Computed values

Calculations on monoclinic Ti3Co2Ru2Al (C2/m) with r2SCAN+rVV10 (remark: doubtful: it includes the strain energy of another functional's geometry) yield a ΔH_mix relative to Ti3Ru4Al (I4/mmm) and Ti3Co4Al (I4/mmm) of 22.27 meV per atom.